OH-terminated amorphous SiO<sub>2</sub> (4.1 OH nm⁻²), reaction O-H* + HfCpCl3 → O-HfCl3* + CpH (HfCpCl3 = trichloro(cyclopentadienyl)hafnium) at a full inhibitor layer of bis(dimethylamino)dimethylsilane (bound by SiMe2(NMe2)2 + H* → SiC4H12N* + C2H7N; 2.1 per nm²), 1.45 nm² cell, gas at 10 Pa
functional: transition-state theory on rev-vdW-DF2//r²SCAN+rVV10
remark: not checked against measurements; an unconfirmed saddle; one patch of a glass that a learned potential made; the separated products may be too high; the slab has a lower form; with estimated vibrations
log10 of net reaction events per site per second at 150 °C, disregarding competing reactions: -20.0
log10 of net reaction events per site per second at 250 °C, disregarding competing reactions: -16.7
log10 of net reaction events per site per second at 350 °C, disregarding competing reactions: -14.4

a-Si<sub>3</sub>N<sub>4</sub> slab terminated by NH<sub>2</sub> (4.3 nm⁻²) and NH (4.3 nm⁻²), reaction WF6 → WF5* + F* at a full inhibitor layer of acetic acid (bound by AcOH + NH2* → C2H3O2* + NH3; 4.3 per nm²), less one molecule per cell,, 1.16 nm² cell, gas at 10 Pa
functional: transition-state theory on rev-vdW-DF2//r²SCAN+rVV10
remark: not checked against measurements; its edge-sharing tetrahedra may be unusually reactive; one patch of a glass that a learned potential made; the product can fall back, so it assumes a further step that takes 1 s; the slab has a lower form; with estimated vibrations
log10 of net reaction events per site per second at 250 °C, disregarding competing reactions: -5.5
log10 of net reaction events per site per second at 400 °C, disregarding competing reactions: -7.0
log10 of net reaction events per site per second at 550 °C, disregarding competing reactions: -7.9

clean ruthenium (0001) surface, reaction AcOH → C2H3O2* + H* (by C-H scission; AcOH = acetic acid), 1.01 nm² cell, gas at 10 Pa
functional: transition-state theory on optB88-vdW//r²SCAN+rVV10
remark: r2SCAN+rVV10 missed its lab check on sticking probabilities; assumes that the H is carried off
log10 of net reaction events per site per second at 150 °C, disregarding competing reactions: 3.4
log10 of net reaction events per site per second at 250 °C, disregarding competing reactions: 2.6
log10 of net reaction events per site per second at 350 °C, disregarding competing reactions: 2.0
log10 of net reaction events per site per second at 450 °C, disregarding competing reactions: 1.6

bare W(110), reaction C4H11OSi* → CH3* + C3H8OSi* at a full inhibitor layer of methoxytrimethylsilane (bound by SiMe3(OMe) → SiC4H11O* + ½ H2; 2.7 per nm²), 1.48 nm² cell
functional: transition-state theory on optB88-vdW//r²SCAN+rVV10
remark: r2SCAN+rVV10 missed its lab check on layers' densities and losses; a product that is written as adsorbed lies loose; other bonds change too; some of the layer's molecules broke further as it was packed; the product can fall back, so it assumes a further step that takes 1 s; the products may lie far above their lowest places
log10 of net reaction events per site per second at 150 °C, disregarding competing reactions: -4.2
log10 of net reaction events per site per second at 250 °C, disregarding competing reactions: -3.4
log10 of net reaction events per site per second at 350 °C, disregarding competing reactions: -2.9
log10 of net reaction events per site per second at 450 °C, disregarding competing reactions: -2.5

bare (100) face of TiN, reaction Mo(NtBu)2(NMe2)2 → Mo(NtBu)2(NMe2)* + NMe2* (Mo(NtBu)2(NMe2)2 = bis(tert-butylimido)bis(dimethylamido)molybdenum) at a full inhibitor layer of 3-hexyne (bound by hexyne → C6H9* + ½ H2; 2.8 per nm²), less one molecule per cell,, 1.78 nm² cell, gas at 10 Pa
functional: transition-state theory on rev-vdW-DF2//r²SCAN+rVV10
remark: not checked against measurements; a product has no bond to the surface, and might desorb; from a constrained structure, not a true saddle; the product can fall back, so it assumes a further step that takes 1 s; with estimated vibrations
log10 of net reaction events per site per second at 150 °C, disregarding competing reactions: -19.0
log10 of net reaction events per site per second at 250 °C, disregarding competing reactions: -19.0
log10 of net reaction events per site per second at 350 °C, disregarding competing reactions: -19.0

OH-terminated amorphous HfO<sub>2</sub> (6.7 OH nm⁻²), reaction BuCCH → C6H9* + H* (by C-H scission; BuCCH = 1-hexyne), 1.19 nm² cell, gas at 10 Pa
functional: transition-state theory on HSE06-D3(BJ)//r²SCAN+rVV10
remark: r2SCAN+rVV10 missed its lab check on sticking probabilities; one patch of a glass that a learned potential made; the product can fall back, so it assumes a further step that takes 1 s; with estimated vibrations
log10 of net reaction events per site per second at 150 °C, disregarding competing reactions: -11.1
log10 of net reaction events per site per second at 250 °C, disregarding competing reactions: -11.7
log10 of net reaction events per site per second at 350 °C, disregarding competing reactions: -12.2
log10 of net reaction events per site per second at 450 °C, disregarding competing reactions: -12.6

bare Mo(110), reaction [C4H9S]* + Mo(NMe2)4 → NMe2* + [C4H9S]Mo(NMe2)3 (Mo(NMe2)4 = tetrakis(dimethylamido)molybdenum) at a full inhibitor layer of butanethiol (bound by BuSH → C4H9S* + ½ H2; 5.9 per nm²), 1.54 nm² cell, gas at 10 Pa
functional: transition-state theory on r²SCAN+rVV10
remark: not checked against measurements; an inhibitor lifts off the surface, over an unknown barrier; from a constrained structure, not a true saddle; the final products' energy is unknown; with estimated vibrations
log10 of net reaction events per site per second at 150 °C, disregarding competing reactions: -83.5
log10 of net reaction events per site per second at 250 °C, disregarding competing reactions: -68.6
log10 of net reaction events per site per second at 350 °C, disregarding competing reactions: -58.4

clean copper (111) surface, reaction Hf(OtBu)4 → Hf(OtBu)3* + OtBu* (Hf(OtBu)4 = tetrakis(tert-butoxo)hafnium) at a full inhibitor layer of 3-hexyne (bound by hexyne → C6H9* + ½ H2; 2.7 per nm²), less one molecule per cell,, 1.48 nm² cell, gas at 10 Pa
functional: transition-state theory on r²SCAN+rVV10
remark: not checked against measurements; the inhibitors move aside, over an unknown barrier; with estimated vibrations
log10 of net reaction events per site per second at 150 °C, disregarding competing reactions: -20.0
log10 of net reaction events per site per second at 250 °C, disregarding competing reactions: -17.1
log10 of net reaction events per site per second at 350 °C, disregarding competing reactions: -15.3

Cu2O(100) with 5.6 bridging OH per nm² (a model of copper's native oxide), carrying the product of O-H* + MoCl5 → O-MoCl4* + HCl, reaction MoCl4* + H2 → MoHCl3* + HCl, 1.43 nm² cell, gas at 10 Pa
functional: transition-state theory on optB88-vdW//r²SCAN+rVV10
remark: not checked against measurements; a lower path may exist
log10 of net reaction events per site per second at 150 °C, disregarding competing reactions: -11.4
log10 of net reaction events per site per second at 250 °C, disregarding competing reactions: -8.7
log10 of net reaction events per site per second at 350 °C, disregarding competing reactions: -6.9
log10 of net reaction events per site per second at 450 °C, disregarding competing reactions: -5.6

OH-terminated amorphous InGaZnO<sub>4</sub> (6.9 OH nm⁻²), reaction O-H* + HfCl4 → O-HfCl3* + HCl, 1.16 nm² cell, gas at 10 Pa
functional: transition-state theory on ωB97M-V//r²SCAN+rVV10
remark: r2SCAN+rVV10 missed its lab check on sticking probabilities; includes a rearrangement of the surface; one patch of a glass that a learned potential made; the adsorbed molecule has a nearly broken bond; the slab has a lower form
log10 of net reaction events per site per second at 150 °C, disregarding competing reactions: -5.9
log10 of net reaction events per site per second at 250 °C, disregarding competing reactions: -2.3
log10 of net reaction events per site per second at 350 °C, disregarding competing reactions: 0.1
log10 of net reaction events per site per second at 450 °C, disregarding competing reactions: 1.9

OH-terminated amorphous Al<sub>2</sub>O<sub>3</sub> (7.2 OH nm⁻²), reaction [C6H6N]* + MoOF4 → F* + [C6H6N]MoOF3 at a full inhibitor layer of aniline (bound by aniline + OH* → C6H6N* + H2O; 4.5 per nm²), 1.11 nm² cell, gas at 10 Pa
functional: transition-state theory on rev-vdW-DF2//r²SCAN+rVV10
remark: not checked against measurements; from a constrained structure, not a true saddle; in the adsorbed product the ligand only bridges to the surface; one patch of a glass that a learned potential made; the slab has a lower form; the top may be a constrained point on the way into the layer; with estimated vibrations
log10 of net reaction events per site per second at 250 °C, disregarding competing reactions: -6.8
log10 of net reaction events per site per second at 400 °C, disregarding competing reactions: -5.3
log10 of net reaction events per site per second at 550 °C, disregarding competing reactions: -4.3

bare C54-TiSi2(001), reaction MoCl5 → MoCl4* + Cl* at a full inhibitor layer of acetylacetone (enol) (bound by Hacac → C5H7O2* + H*; 2.6 per nm²), less one molecule per cell,, 1.57 nm² cell, gas at 10 Pa
functional: transition-state theory on optB88-vdW//r²SCAN+rVV10
remark: not checked against measurements; from a constrained structure, not a true saddle; other bonds change too; the inhibitors move aside, over an unknown barrier; the product can fall back, so it assumes a further step that takes 1 s; the slab has a lower form; with estimated vibrations
log10 of net reaction events per site per second at 250 °C, disregarding competing reactions: 4.0
log10 of net reaction events per site per second at 400 °C, disregarding competing reactions: 3.7
log10 of net reaction events per site per second at 550 °C, disregarding competing reactions: 3.4

bare Si(100), with buckled dimers (p(2×2)), reaction B2H6 → B2H5* + H*, 1.18 nm² cell, gas at 10 Pa
functional: transition-state theory on HSE06-D3(BJ)//r²SCAN+rVV10
remark: r2SCAN+rVV10 missed its lab check on sticking probabilities; a by-product's leaving isn't counted; a lower path may exist; other bonds change too; the product can fall back, so it assumes a further step that takes 1 s
log10 of net reaction events per site per second at 150 °C, disregarding competing reactions: 4.7
log10 of net reaction events per site per second at 250 °C, disregarding competing reactions: 4.4
log10 of net reaction events per site per second at 350 °C, disregarding competing reactions: 3.5
log10 of net reaction events per site per second at 450 °C, disregarding competing reactions: 1.5